{"formula": "monoclinic HfO₂", "sg": "P2₁/c, No. 14", "case": "substitutional tin impurity at the hafnium site, charge +1, spin 1/2, about C1 symmetry, nucleus: Hf with 7 O at 2.03 to 2.21 Å, 2.17 Å from the atom with the most spin", "xc": "HSE", "spin density integrated over the atom's Voronoi cell [electrons]": -0.013, "PAW-sphere p spin population of the atom [electrons]": -0.001, "integrated d spin density inside the atomic PAW sphere [electrons]": -0.012}
{"formula": "diamond cubic Si", "sg": "Fd-3m", "case": "Ge on Si's site next to a vacancy of Si, charge -1, spin 3/2, about C3v symmetry, nucleus: Si with 4 Si at 2.36 to 2.37 Å, 6.54 Å from the atom with the most spin, mean of 3 alike", "xc": "PBEsol on HSE06 geometries", "remark": "the ground state is unsure", "spin density integrated over the atom's Voronoi cell [electrons]": 0.030}
{"formula": "4H-SiC", "case": "pair made of a substitutional magnesium impurity at the silicon site and the carbon vacancy, 4H polytype, charge -1, spin 1/2, on the hexagonal site of C and the quasi-cubic site of Si, about Cs symmetry, nucleus: Si with 4 C at 1.88 to 1.89 Å, 6.26 Å from the atom with the most spin, mean of 2 alike", "xc": "HSE", "spin density integrated over the atom's Voronoi cell [electrons]": 0.010, "atomic s spin population ρs (PAW sphere) [electrons]": 0.002, "PAW-sphere p spin population of the atom [electrons]": 0.003, "integrated d spin density inside the atomic PAW sphere [electrons]": 0.002}
{"formula": "α-quartz SiO₂", "case": "substitutional carbon impurity at the oxygen site, charge -1, spin 1/2, about C1 symmetry, nucleus: Si with 3 O at 1.64 to 1.65 Å and 1 C at 1.74 Å, 1.74 Å from the atom with the most spin", "xc": "r²SCAN on HSE06 geometries", "spin density integrated over the atom's Voronoi cell [electrons]": 0.038}